Computed values

Formula & Case & Functional & Remark & Interatomic separation r(Cu-Ge) for the 4 Ge atoms closest to Cu [Å] \\
\hline
diamond-cubic germanium & Cu$_{Ge}$, charge -3 & DFT (PBEsol) & from a small supercell, whose images affect the defect strongly & 2.28 \\